Computed values

With r²SCAN+D4, we obtain for a slab cut parallel to the (001) plane of BaCl$_{2}$ (~9 Å thick) an electron affinity of 1.17 eV.
Calculations on PbSnTe$_{2}$(110) surface in #123 (9.6 Å thick) with HSE06 yield an electron affinity of 3.68 eV.
With PET-MAD-S 1.6 (machine-learned potential), we obtain for Zr$_{2}$CN(110) surface in #123 (6.9 Å thick) a surface energy of 1.70 J/m².
Calculations on cubic ZrO$_{2}$ in #225 with GW (G₀W₀@PBE) yield a calculated band gap of 4.77 eV. Experimentally, it has a band gap of 5.8 eV (cubic fluorite, indirect).
Calculations on Ta$_{2}$C(11$\bar{2}$0) surface in #166 (6.2 Å thick) with GGA-PBE yield a calculated band gap of 0.00 eV. In experiments on bulk Ta2C (hexagonal), the band gap is 0 eV (metallic, no gap).
With HSE06@PBE, we obtain for the neutral point defect $\mathrm{Br_{I}}$ (site 1 of 3) in Bi$_{2}$BrI$_{5}$ in #8 (24-atom supercell) a calculated widest gap near the Fermi level of 3.138 eV and a calculated gap between filled and empty levels of 3.138 eV.
Calculations on the neutral point defect $\mathrm{Va_{W}}$ (site 2 of 2) in NbW$_{3}$Se$_{8}$ in #187 (36-atom supercell) with r²SCAN yield a density of states within about 0.4 eV of the Fermi level of 0.447 states/eV per atom.
Calculations on YLuO$_{3}$(11$\bar{2}$0) surface in #156 (7.2 Å thick) with HSE06@PBE yield an ionization potential of 5.80 eV.
Calculations on a 2D form of 2H-SnS$_{2}$ in #164 (number of layers: 1) with HSE06 yield a calculated band gap of 2.44 eV. When SnS2 (P-3m1) is measured, the band gap is 2.27 eV (monolayer).
With GGA-PBEsol, we obtain for alpha-TiPt(001) surface (9.6 Å thick) a work function of 3.93 eV.
With HSE06@PBE, we obtain for GaAlN$_{2}$ in #8 a calculated band gap of 4.02 eV.
With PET-OMat-S+D3(BJ) (machine-learned potential), we obtain for As$_{4}$S$_{4}$TeSe in #44 (remark: doubtful: it relaxed to a cell whose proportions differ from the given one's by over 8%) a formation energy of 0.00 eV per atom.